{"compound": "inverse Heusler Mn2NiAl", "method": "r²SCAN", "plasma energy [eV]": 3.94, "r.m.s. Fermi speed [×10⁵ m/s]": 3.98, "figure of merit ρ_0λ [×10⁻¹⁶ Ω m²]": 13.2, "degree of spin polarization of the current [%]": -58}
{"compound": "Sc4NBrCl4", "space_group": "C2/m, #12", "method": "r²SCAN", "plasma energy [eV]": 1.45, "r.m.s. Fermi speed [×10⁵ m/s]": 3.43, "figure of merit ρ_0λ [×10⁻¹⁶ Ω m²]": 88.5, "plasma frequency along the direction where it is lowest [eV]": 0.21, "ω_p,max [eV]": 2.49, "ρλ along the most favorable axis [×10⁻¹⁶ Ω m²]": 30.6}
{"compound": "Mg5Al2", "space_group": "Ibam, #72", "method": "r²SCAN", "plasma energy [eV]": 5.41, "r.m.s. Fermi speed [×10⁵ m/s]": 8.19, "figure of merit ρ_0λ [×10⁻¹⁶ Ω m²]": 14.7, "plasma frequency along the direction where it is lowest [eV]": 5.12, "ω_p,max [eV]": 5.75, "ρλ along the most favorable axis [×10⁻¹⁶ Ω m²]": 13.5}
{"compound": "CaLa2Ag9", "space_group": "R-3m, #166", "method": "r²SCAN", "plasma energy [eV]": 3.24, "r.m.s. Fermi speed [×10⁵ m/s]": 3.78, "figure of merit ρ_0λ [×10⁻¹⁶ Ω m²]": 19.5, "plasma frequency along the direction where it is lowest [eV]": 2.63, "ω_p,max [eV]": 3.51, "ρλ along the most favorable axis [×10⁻¹⁶ Ω m²]": 16.6}